With r²SCAN+rVV10, we obtain for Mo(110) on LiGaO2(100) (β-NaFeO2 structure) (remark: this method failed a lab check: a work of adhesion's change between two substrates) a work of separation of 1.85 J/m2, a work of adhesion (lesser of the work of separation and twice the metal surface energy) of 1.85 J/m2 and an angle of contact of 117 deg. With r2SCAN, we obtain for Ba6Sn2P [P21/c] an E_f of -0.82 eV atom⁻¹. With r²SCAN + spin-orbit coupling, we obtain for ZrMoMn₄ intermetallic [F4̄3m, cubic] an orbital moment μL of Mn for b-axis magnetisation of 0.008 μB and an orbital magnetic moment of manganese with spins along c of 0.004 μB. With DD-RSH-CAM, we obtain for the point defect V_As in ordered BeGe₀.₅Si₀.₅As₂ [I4̄, tetragonal] an E(+/0) - E_VBM of 0.36 eV, an E_CBM - E(+/0) of 0.92 eV, an E(0/-) - E_VBM of 0.92 eV and an E_CBM - E(0/-) of 0.37 eV.